DFT results

crystal & symmetry & theory & remark & heat of formation [eV atom⁻¹] \\
\hline
Ca$_{2}$In & I4/mmm, no. 139 & optB88-vdW & doubtful: it includes the strain energy of another functional's geometry & -0.37 \\
Cu$_{3}$ZnTe$_{4}$ & P$\bar{4}$3m, no. 215 & GGA-PBEsol & - & -0.07 \\
Mo8Al & C2/m & SevenNet-0 (machine-learned potential) & - & -0.04 \\
MgAu5P & P4/mmm & r2SCAN meta-GGA & - & -0.13 \\
Ta$_{4}$Re$_{3}$ & I4/mmm, no. 139 & MS-B86bl & doubtful: it includes the strain energy of another functional's geometry & -0.40 \\
Fe$_{4}$PtPd$_{3}$ & P4/mmm, no. 123 & PET-OMat-S (machine-learned potential) & - & -0.11 \\
CsNa2AsO4 & I-42m & HSE06 hybrid DFT & - & -1.75 \\
CsY$_{5}$S$_{8}$ & C2/m, no. 12 & MACE-MPA-0 (machine-learned potential) & - & -2.03 \\
LiLuPdGe & F$\bar{4}$3m, no. 216 & MACE-MPA-0 (machine-learned potential) & - & -0.73 \\
NiSn2 & I4/mcm & r2SCAN meta-GGA & - & -0.04 \\
Ti$_{3}$Co$_{2}$Al$_{3}$ & P$\bar{6}$2m, no. 189 & r2SCAN+rVV10 & - & -0.44 \\
CsKI$_{2}$O$_{6}$ & Pm, no. 6 & r2SCAN meta-GGA & - & -1.11 \\
NbWMoTe$_{6}$ & P3m1, no. 156 & r2SCAN+rVV10 & - & -0.30 \\
Hf$_{2}$PdNi$_{3}$Al$_{2}$ & P3m1, no. 156 & AM05 & doubtful: it includes the strain energy of another functional's geometry & -0.68 \\
PtPd$_{6}$Au & P4/mmm, no. 123 & PET-OMat-S (machine-learned potential) & - & -0.04 \\
Cr$_{2}$GaC MAX phase & - & SevenNet-0 (machine-learned potential) & - & -0.25 \\
orthorhombic MoTi$_3$CN & Amm2, #38 & r2SCAN meta-GGA & doubtful: it includes the strain energy of another functional's geometry & -0.98 \\
Li$_{2}$MgCdP$_{2}$ & P$\bar{4}$m2, no. 115 & HSE06 hybrid DFT & - & -0.70 \\
VPt$_{3}$Se$_{5}$Te$_{3}$ & P3m1, no. 156 & rVV10 & - & -0.35 \\
Nb$_{7}$Ru & I4/mmm, no. 139 & r2SCAN-L & - & -0.13 \\
ZnCdGe$_{2}$As$_{4}$ & P1, no. 1 & GGA-PBEsol & - & -0.08 \\
Ti5C6 & Cmmm & GGA-PBEsol & - & -0.26 \\
Zr$_{7}$Te & Fm$\bar{3}$m, no. 225 & GGA-PBEsol & - & -0.22 \\
LuPd$_{5}$Al$_{2}$ & I4/mmm, no. 139 & r2SCAN meta-GGA & - & -0.98 \\
cubic Laves phase NpIr$_{2}$ & - & r2SCAN meta-GGA & - & -0.71 \\
GeBiSe$_{3}$ & R$\bar{3}$, no. 148 & rev-vdW-DF2 & - & -0.32 \\
LiCd$_{2}$AlTe$_{4}$ & I$\bar{4}$2m, no. 121 & HSE06 hybrid DFT & - & -0.72 \\
MnCu$_{4}$S$_{5}$ & I$\bar{4}$, no. 82 & r2SCAN meta-GGA & - & -0.45 \\
Mg$_{3}$Al$_{2}$S$_{5}$Se & R3, no. 146 & HSE06 hybrid DFT & - & -1.34 \\
Na$_{3}$SbTe$_{4}$ & Cmmm, no. 65 & HSE06 hybrid DFT & doubtful: it includes the strain energy of another functional's geometry & -0.52 \\
HfZrNi$_{4}$ & F$\bar{4}$3m, no. 216 & SevenNet-l3i5 (machine-learned potential) & - & -0.45 \\
Ag3SnF7 & R3m & PET-MAD-S 1.6 (machine-learned potential) & - & -1.89 \\